Computed values

TcB₆O₁₂ (#2) | r2SCAN+rVV10 | modulus of rigidity 28 GPa | Young's modulus of elasticity 71 GPa
rhombohedral SnSc$_{16}$Si$_{15}$O$_{56}$ (R$\bar{3}$c, No. 167) | DFT (r2SCAN) | mass density 4.37 g cm⁻³ | E$_{hull}$ (compound itself excluded from the hull) 80 meV atom⁻¹ | atomization energy per atom 6.69 eV/atom
rhombohedral Pb$_{8}$LiK$_{7}$O$_{12}$ (R3, No. 146) | hybrid DFT (HSE06) | calculated band gap E$_{g}$ 2.33 eV
monoclinic MoIn$_{22}$ScSe$_{30}$S$_{6}$ (Cm, No. 8), (111) face | r2SCAN+rVV10 (remark: perhaps lowered by a distortion) | surface energy per unit area 0.50 J/m²